Simulation summary

1. reaction N2H4* → 2 NH2* on Ru(0001) precovered with 2.9 tmm per nm², 1.02 nm² cell, tmm: trimethylenemethane: harmonic transition-state theory on rev-vdW-DF2 (remark: this method missed its lab check on clean surfaces' barriers) decadic logarithm of the forward rate coefficient in s⁻¹ at 200 °C 10.1, decadic logarithm of the forward rate coefficient in s⁻¹ at 300 °C 10.7, decadic logarithm of the forward rate coefficient in s⁻¹ at 400 °C 11.1, log10 of the reverse rate constant in s⁻¹ at 300 °C, per site at unit coverages -6.2
2. decomposition of HfNCl* into HfCl* and N* over Hf/N-terminated HfN(100): harmonic transition-state theory on RPBE//rev-vdW-DF2 decadic logarithm of the forward rate coefficient in s⁻¹ at 200 °C -19.6, decadic logarithm of the forward rate coefficient in s⁻¹ at 300 °C -13.9, decadic logarithm of the forward rate coefficient in s⁻¹ at 400 °C -10.0, log10 of the reverse rate constant in s⁻¹ at 300 °C, per site at unit coverages 11.1
3. surface reaction cyclo[CH(O)CHCH$_{2}$CH$_{2}$CHCH](ads) → chd(ads) + O(ads) on Ir(100), chd: 1,3-cyclohexadiene: harmonic transition-state theory on r²SCAN+rVV10//rev-vdW-DF2 (remark: the same calculation in rev-vdW-DF2 missed its lab check on barriers) decadic logarithm of the forward rate coefficient in s⁻¹ at 200 °C 3.1, decadic logarithm of the forward rate coefficient in s⁻¹ at 300 °C 4.9, decadic logarithm of the forward rate coefficient in s⁻¹ at 400 °C 6.1, log10 of the reverse rate constant in s⁻¹ at 300 °C, per site at unit coverages 0.1
4. reaction cyclo[C(CH$_{3}$)(SiCl)CHCHCHCH]* → cyclo[C(CH$_{3}$)(Si)CHCHCHCH]* + Cl* on Si-terminated HfSi(210) (axes b < c < a): harmonic transition-state theory on rev-vdW-DF2 (remark: this method missed its lab check on barriers) decadic logarithm of the forward rate coefficient in s⁻¹ at 200 °C 10.2, decadic logarithm of the forward rate coefficient in s⁻¹ at 300 °C 10.7, decadic logarithm of the forward rate coefficient in s⁻¹ at 400 °C 11.0, log10 of the reverse rate constant in s⁻¹ at 300 °C, per site at unit coverages 10.8
5. SiF$_{3}$CH$_{3}$* → SiF$_{2}$CH$_{3}$* + F* on the Mo/Si-terminated (110) surface of tetragonal MoSi$_{2}$: harmonic transition-state theory on optB88-vdW//rev-vdW-DF2 (remark: the same calculation in rev-vdW-DF2 missed its lab check on barriers; DFT didn't follow the whole path) decadic logarithm of the forward rate coefficient in s⁻¹ at 200 °C 5.4, decadic logarithm of the forward rate coefficient in s⁻¹ at 300 °C 6.6, decadic logarithm of the forward rate coefficient in s⁻¹ at 400 °C 7.5, log10 of the reverse rate constant in s⁻¹ at 300 °C, per site at unit coverages 6.1, log10 of the reaction probability per gas-surface collision at 300 °C -5.2
6. decomposition of surface-bound HCOOH to surface-bound HCOO and H on Mo(110) with 1.8 coadsorbed CH$_{2}$CHCHCH$_{2}$ per nm², 1.12 nm² of surface per periodic cell: harmonic transition-state theory on r²SCAN+rVV10//rev-vdW-DF2 (remark: the same calculation in rev-vdW-DF2 missed its lab check on clean surfaces' barriers; the layer has a lower arrangement that the search missed) decadic logarithm of the forward rate coefficient in s⁻¹ at 200 °C 9.2, decadic logarithm of the forward rate coefficient in s⁻¹ at 300 °C 9.9, decadic logarithm of the forward rate coefficient in s⁻¹ at 400 °C 10.4, log10 of the reverse rate constant in s⁻¹ at 300 °C, per site at unit coverages -5.1
7. splitting of CoH(PF$_{3}$)$_{4}$* into CoH(PF$_{3}$)$_{3}$* and PF$_{3}$* on the silicon-terminated (111) face of CoSi$_{2}$ already carrying 8.1 adsorbed hydrogen atoms per square nanometer, 1.49 nm² of surface per periodic cell: harmonic transition-state theory on rev-vdW-DF2 (remark: this method missed its lab check on clean surfaces' barriers; the layer has a lower arrangement that the search missed; only an estimate, as no saddle converged; may be too fast, as any rise to the separated fragments isn't counted) decadic logarithm of the forward rate coefficient in s⁻¹ at 200 °C -4.5, decadic logarithm of the forward rate coefficient in s⁻¹ at 300 °C -1.6, decadic logarithm of the forward rate coefficient in s⁻¹ at 400 °C 0.5, log10 γ (reaction probability per gas-phase collision with the surface, no blocking by the layer, 300 °C) -13.1
8. dissociation of adsorbed Al(CH$_{3}$)$_{2}$F into Al(CH$_{3}$)$_{2}$* and F* on Al-terminated NiAl(100): harmonic transition-state theory on RPBE//rev-vdW-DF2 decadic logarithm of the forward rate coefficient in s⁻¹ at 200 °C 10.0, decadic logarithm of the forward rate coefficient in s⁻¹ at 300 °C 10.6, decadic logarithm of the forward rate coefficient in s⁻¹ at 400 °C 11.1, log10 of the reverse rate constant in s⁻¹ at 300 °C, per site at unit coverages 8.7, log10 of the reaction probability per gas-surface collision at 300 °C 0.0
9. reaction Ru(acac)3* → Ru(CH3C(O)CC(CH3)O)(acac)2* + H* on Al-terminated RuAl(100) precovered with 22.3 Ru per nm², 1.61 nm² cell, acac: acetylacetonate: harmonic transition-state theory on rev-vdW-DF2 (remark: this method missed its lab check on clean surfaces' barriers; the search may have missed a lower arrangement of the layer; may be too fast, as any rise to the separated fragments isn't counted) decadic logarithm of the forward rate coefficient in s⁻¹ at 200 °C 4.1, decadic logarithm of the forward rate coefficient in s⁻¹ at 300 °C 5.7, decadic logarithm of the forward rate coefficient in s⁻¹ at 400 °C 6.9, log10 of the reaction probability per gas-surface collision at 300 °C 0.0
10. reaction Zr(CH3O)(MeCp)2(CH3)* + H* → Zr(CH3O)(MeCp)2* + CH4* on Si-terminated ZrSi2(021) (axes c < a < b): harmonic transition-state theory on rev-vdW-DF2 (remark: this method missed its lab check on barriers; the saddle is only one stage's, and another may be higher; DFT didn't follow the whole path) 200 °C forward rate constant per site at unit coverages, log10(k/s⁻¹) -3.2, 300 °C forward rate constant per site at unit coverages, log10(k/s⁻¹) -0.2, 400 °C forward rate constant per site at unit coverages, log10(k/s⁻¹) 1.8, log10 of the reverse rate constant in s⁻¹ at 300 °C, per site at unit coverages -5.0
11. reaction AlCl3* → AlCl2* + Cl* on Al-terminated θ-CuAl2(001) precovered with 2.2 dmap per nm², 1.83 nm² cell, dmap: 1-dimethylamino-2-propoxide: harmonic transition-state theory on rev-vdW-DF2 (remark: this method missed its lab check on clean surfaces' barriers; the surface itself rearranges; the layer rearranges into a higher form than its reference, and a lower one may exist; may be too fast, as any rise to the separated fragments isn't counted) decadic logarithm of the forward rate coefficient in s⁻¹ at 200 °C 6.7, decadic logarithm of the forward rate coefficient in s⁻¹ at 300 °C 7.7, decadic logarithm of the forward rate coefficient in s⁻¹ at 400 °C 8.4
12. dissociation of adsorbed BHF$_{2}$ into adsorbed BF$_{2}$ and H on Rh(100): harmonic transition-state theory on r²SCAN+rVV10//rev-vdW-DF2 (remark: the same calculation in rev-vdW-DF2 missed its lab check on barriers; no saddle was found on the path) decadic logarithm of the forward rate coefficient in s⁻¹ at 200 °C 13.0, decadic logarithm of the forward rate coefficient in s⁻¹ at 300 °C 13.1, decadic logarithm of the forward rate coefficient in s⁻¹ at 400 °C 13.1, log10 of the reverse rate constant in s⁻¹ at 300 °C, per site at unit coverages 1.3, log10 of the reaction probability per gas-surface collision at 300 °C -0.4
13. reaction H2* → 2 H* on Si-terminated PtSi(011) (axes b < a < c) precovered with 5.1 H per nm², 1.58 nm² of surface per periodic cell: harmonic transition-state theory on rev-vdW-DF2 (remark: this method missed its lab check on clean surfaces' barriers) decadic logarithm of the forward rate coefficient in s⁻¹ at 200 °C 3.0, decadic logarithm of the forward rate coefficient in s⁻¹ at 300 °C 4.2, decadic logarithm of the forward rate coefficient in s⁻¹ at 400 °C 5.0, log10 of the reverse rate constant in s⁻¹ at 300 °C, per site at unit coverages 8.6, log10 γ (reaction probability per gas-phase collision with the surface, no blocking by the layer, 300 °C) -7.6
14. reaction Al(N(CH3)2)2* → Al(N(CH3)2)* + N(CH3)2* on Al/Rh-terminated RhAl(110) precovered with 11.9 Al per nm², 1.01 nm² of surface per periodic cell: harmonic transition-state theory on optB88-vdW//rev-vdW-DF2 (remark: the same calculation in rev-vdW-DF2 missed its lab check on clean surfaces' barriers) decadic logarithm of the forward rate coefficient in s⁻¹ at 200 °C 3.8, decadic logarithm of the forward rate coefficient in s⁻¹ at 300 °C 5.3, decadic logarithm of the forward rate coefficient in s⁻¹ at 400 °C 6.4, log10 of the reverse rate constant in s⁻¹ at 300 °C, per site at unit coverages 4.5
15. H loss from SiH$_{3}$Cl* to give SiH$_{2}$Cl* and H* on the Si-terminated (112) facet of tetragonal-phase WSi$_{2}$ already carrying 16.9 F adatoms per nm², 1.24 nm² of surface per periodic cell: harmonic transition-state theory on optB88-vdW//rev-vdW-DF2 (remark: the same calculation in rev-vdW-DF2 missed its lab check on clean surfaces' barriers; the surface itself rearranges; the layer has a lower arrangement that the search missed; the barrier may be too high, as the path starts above the reactants' lowest state; the layer rearranges into a higher form than its reference, and a lower one may exist; may include a further rebuilding of the surface) decadic logarithm of the forward rate coefficient in s⁻¹ at 200 °C -14.1, decadic logarithm of the forward rate coefficient in s⁻¹ at 300 °C -9.7, decadic logarithm of the forward rate coefficient in s⁻¹ at 400 °C -6.6
16. reaction CoCp(CO)2* → Co(cyclo[CCHCHCHCH])(CO)2* + H* on Co/Si-terminated CoSi(100) precovered with 1.9 (Cp) per nm², 1.56 nm² of surface per periodic cell: harmonic transition-state theory on RPBE//rev-vdW-DF2 (remark: an adsorbed state may be short-lived; may be too fast, as any rise to the separated fragments isn't counted) decadic logarithm of the forward rate coefficient in s⁻¹ at 200 °C 9.6, decadic logarithm of the forward rate coefficient in s⁻¹ at 300 °C 10.2, decadic logarithm of the forward rate coefficient in s⁻¹ at 400 °C 10.7